First-principles data

| Crystal | Space group | System | Method | Result | experiment |
|---|---|---|---|---|---|
| Rb3SbTe4 | R3c, #161 | - | r2SCAN+rVV10 | calculated smallest direct gap 0.77 eV | - |
| PbIn2S4 | Cmcm, #63 | - | HSE06 hybrid DFT | calculated smallest direct gap 1.76 eV; calculated band gap including spin-orbit coupling 1.08 eV | - |
| Ag2RuF6 | P42/mnm, #136 | - | HSE06 hybrid DFT | calculated smallest direct gap 2.29 eV | - |
| YWN3 | Pbca, #61 | no spin | r2SCAN meta-GGA | calculated smallest direct gap 2.78 eV | - |
| Mn2CrTeS2 | Ibam | - | HSE06 hybrid DFT | calculated smallest direct gap 2.32 eV | - |
| Na4MoSe5 | P1 | - | r2SCAN meta-GGA | calculated smallest direct gap 0.28 eV | - |
| BiGaO2 | Ibam | - | r2SCAN+rVV10 | calculated smallest direct gap 0.31 eV | - |
| Cu2V2O7 | Fdd2, #43 | - | r2SCANh | calculated smallest direct gap 2.88 eV; volumetric mass density 4.05 g/cm³; formation energy with respect to competing phases 9 meV per atom | density 3.969 g/cm³ (α, single crystal, measured density) |
| Bi2Te3 | Immm, #71 | - | HSE06 hybrid DFT | calculated smallest direct gap 0.24 eV | Bi2Te3 (R-3m): smallest direct gap 0.18 eV |
| RbNaHfTeO6 | F-43m | - | HSE06 hybrid DFT | calculated smallest direct gap 4.48 eV; calculated band gap including spin-orbit coupling 4.45 eV | - |
| Mn4AlW2SiO12 | P-1, #2 | - | r2SCAN+U | calculated smallest direct gap 1.69 eV | - |
| SrFe2SiO5 | P21/m, #11 | - | r2SCAN+U | calculated smallest direct gap 1.95 eV | - |
| Zn3HfO5 | Pc, #7 | - | r2SCAN meta-GGA | calculated smallest direct gap 1.51 eV | - |
| ZrSeS | P2/m | - | HSE06 hybrid DFT | calculated smallest direct gap 1.38 eV; calculated band gap including spin-orbit coupling 1.02 eV | ZrSeS (P-3m1): band gap 1.46 eV (single crystal, n-type, approximate) |
| Co2Fe4O9 | P-3c1, #165 | - | HSE06 hybrid DFT | calculated smallest direct gap 2.87 eV | - |
| RhHfO2(BO3) | Pc | - | r2SCAN meta-GGA | calculated smallest direct gap 1.62 eV | - |